Q: What does harmonic transition-state theory on RPBE//rev-vdW-DF2 give for CH$_{3}$CH(CH$_{3}$)OH* decomposition to CH$_{3}$CH(CH$_{3}$)O* and H* on the (111) face of iridium carrying 3.1 acetylacetonate groups per square nanometer (1.61 nm² cell, acac: acetylacetonate) (remark: the layer has a lower arrangement that the search missed; the search may have missed a lower arrangement of the layer; may be too fast, as any rise to the separated fragments isn't counted)?
A: The log10(reaction probability per collision from the gas) at 300 °C, site blocking by the layer ignored is -26.8.

Q: What does harmonic transition-state theory on optB88-vdW//rev-vdW-DF2 give for the reaction Rh(CH2CHCHCH2)(Cp)* → Rh(cyclo[CCHCHCHCH])(CH2CHCHCH2)* + H* on Rh(100) (remark: the same calculation in rev-vdW-DF2 missed its lab check on barriers; it probably has a faster way to split)?
A: The reactive sticking coefficient at 300 °C (log10) is 0.0.

Task: estimate the harmonic transition-state theory on RPBE//rev-vdW-DF2 result for the step N$_{2}$H$_{4}$* → NH$_{2}$NH* + H* on TMM-precovered Ru(0001) (2.9 TMM/nm²) (1.02 nm² cell, tmm: trimethylenemethane) (remark: any barrier to entering the layer is left out).
Answer: log10(reaction probability per collision from the gas) at 300 °C, site blocking by the layer ignored -16.6

Task: estimate the harmonic transition-state theory on rev-vdW-DF2 result for the reaction HCOOH* → CHOH* + O* on Mo(110) precovered with 4.5 N(CH3)2 per nm² (1.12 nm² cell) (remark: this method missed its lab check on clean surfaces' barriers; the layer rearranges into a higher form than its reference, and a lower one may exist; any barrier to entering the layer is left out).
Answer: log10(reaction probability per collision from the gas) at 300 °C, site blocking by the layer ignored 0.0

Task: estimate the harmonic transition-state theory on rev-vdW-DF2 result for the elementary step SiH$_{3}$Cl* → SiH$_{3}$* + Cl* on NbSi$_{2}$(10$\bar{1}$2) (Si termination) with CH$_{3}$O pre-adsorbed at 7.8 per nm² (periodic surface cell of 1.53 square nanometres) (remark: this method missed its lab check on clean surfaces' barriers; the saddle has no imaginary mode on a rigid slab; the surface itself rearranges; the layer rearranges into a higher form than its reference, and a lower one may exist; the barrier may be too low, as DFT didn't follow the whole path).
Answer: log10(reaction probability per collision from the gas) at 300 °C, site blocking by the layer ignored -18.7

Task: estimate the harmonic transition-state theory on rev-vdW-DF2 result for the splitting of surface-bound SiH$_{2}$Cl$_{2}$ into surface-bound SiH$_{2}$Cl and Cl on the Ni/Si-terminated (111) face of NiSi already carrying 8.6 CO adsorbates per square nanometer (periodic surface cell of 1.16 square nanometres) (remark: this method missed its lab check on clean surfaces' barriers; the barrier may be too high, as the path starts above the reactants' lowest state; the layer rearranges into a higher form than its reference, and a lower one may exist).
Answer: log10(reaction probability per collision from the gas) at 300 °C, site blocking by the layer ignored -27.4

Task: estimate the harmonic transition-state theory on rev-vdW-DF2 result for Si$_{3}$H$_{8}$* dissociating to SiH$_{3}$SiH$_{2}$SiH$_{2}$* + H* on Co/Si-terminated CoSi(100) at 0.6 iPr-dad/nm² (1.56 nm² cell, iPr-dad: 1,4-diisopropyl-1,4-diazabutadiene) (remark: this method missed its lab check on clean surfaces' barriers).
Answer: log10(reaction probability per collision from the gas) at 300 °C, site blocking by the layer ignored 0.0